DFT results

- C6H8ClNO2 (P-1): r2SCAN+rVV10 calculated smallest direct gap 3.30 eV
- CuMgGe2O6 (C2/c): r2SCAN+U calculated smallest direct gap 2.03 eV
- EuNaO8W2 (I-4): HSE06 calculated smallest direct gap 3.11 eV
- KYP2O7 (Cmcm): HSE06 calculated smallest direct gap 7.11 eV, bandgap calculated with spin–orbit coupling (SOC) 7.11 eV
- C20H17O2P (Cc): r2SCAN+rVV10 calculated smallest direct gap 3.29 eV
- C6H8N2 (P21/c): HSE06 calculated smallest direct gap 4.22 eV, bandgap calculated with spin–orbit coupling (SOC) 4.01 eV
- Bi3InO16Ta4 (P1): HSE06 calculated smallest direct gap 4.31 eV, bandgap calculated with spin–orbit coupling (SOC) 3.85 eV, calculated lowest direct bandgap including spin-orbit interaction 3.93 eV
- NiH2F6 (C2/c): HSE06 calculated smallest direct gap 5.03 eV